DFT results

| crystal | system | functional | remark | result |
|---|---|---|---|---|
| slab model of the monoclinic Hf0.5Zr0.5O2 (100) surface (P21/c, free-standing, 5 cation layers) | alternately stacked hafnium and zirconium planes, uncoated | HSE06 on r2SCAN+rVV10 geometries | not checked against measurements; the k-mesh can miss a band edge | higher of the two faces' vacuum levels minus the valence band edge energy 8.20 eV; E_vac − E_VBM at the surface with the lower E_vac 7.95 eV; EEA on the high-vacuum-level side of the film 3.11 eV; electron affinity (E_vac − EC), lower-E_vac surface 2.85 eV; calculated E_gap (counting any surface states) 5.10 eV |
| a free-standing (111) film of 5 cation layers cut from rhombohedral (R3) HfO2 | indexed on a 5.1 × 5.1 × 5.1 Å cell, in-plane lattice relaxed, with areas as cut, bare, faces named by its polarization as cut | r2SCAN+rVV10 | not checked against measurements; the film left that phase as it relaxed, and what it became depends on the search; the k-mesh can miss a band edge | ionisation energy EI on the P+ side 4.96 eV; IE of the P⁻ face 7.37 eV; electron affinity of the positive polar surface 2.13 eV; electron affinity (EA) on the face with negative polarisation charge 4.53 eV; calculated E_gap (counting any surface states) 2.84 eV |